Simulation summary

Crystal, System, Method, Remark, Atomic p spin population ρ_p (PAW sphere) [electrons]
AlN, "(Ge_Al + Ge_Al) complex, charge +1, spin 1/2, about Cs symmetry, nucleus: N with 3 Al at 1.90 to 1.91 Å and 1 Ge at 1.94 Å, 1.94 Å from the atom with the most spin, mean of 2 alike", HSE06, this charge is never the stable one, 0.036
low quartz (SiO2), "(Ga_Si + Al_Si) complex, charge -1, spin 1/2, about C1 symmetry, nucleus: O with 1 Al at 1.82 Å and 1 Ga at 1.90 Å, with the most spin", HSE06, -, 0.717
ferroelectric orthorhombic HfO2, "(Ta_Hf + Al_Hf) complex, charge +1, spin 1/2, about C1 symmetry, nucleus: O with 1 Al at 1.96 Å and 2 Hf at 2.04 to 2.17 Å, 2.4 Å from the atom with the most spin", HSE06, the electron may be partly the host's own, 0.131
alpha-Al2O3, "(v_O + Ga_Al) complex, charge -1, spin 1/2, about C1 symmetry, nucleus: O with 4 Al at 1.85 to 2.02 Å, 2.96 Å from the atom with the most spin", HSE06, -, 0.025